DFT results

At the r²SCAN level, hexagonal Sc₂Fe₃Al in P6₃/mmc, hexagonal shows a hyperbolic window width of 0.00 eV and a mean imaginary dielectric constant ε₂ due to interband transitions at wavelengths of 800 to 2500 nm of 46.
At the r²SCAN level, orthorhombic Y₃Au₄Ge₂Si₂ in Immm, orthorhombic shows a d_NN(Ge–Ge) of 2.58 Å, a distance between the nearest gold and germanium atoms of 2.59 Å, a distance between the nearest gold and silicon atoms of 2.63 Å, a distance between the nearest yttrium and gold atoms of 3.05 Å and a distance between the nearest yttrium and germanium atoms of 3.06 Å.
According to HSE, monoclinic Ra₄AcIr₃O₁₂ in C2/m, monoclinic has a highest Ir on-site moment magnitude within atom-centered spheres of 0.62 μ_B and a highest O on-site moment magnitude within atom-centered spheres of 0.13 μ_B.
At the r²SCAN level, tetragonal Ti₂MoPd in P4/mmm, tetragonal (remark: metallic, and in good metals electrons carry most of the heat) shows a carrier thermal conductivity at 300 K according to the Wiedemann–Franz law of 35 W/(m·K), a K/μ of 3.52, a longitudinal sound velocity of 5.49 km/s, a transverse speed of sound of 2.49 km/s, a mean sound speed of 2.81 km/s, a T_D of 335 K and a minimum lattice thermal conductivity of 0.93 W/(m·K).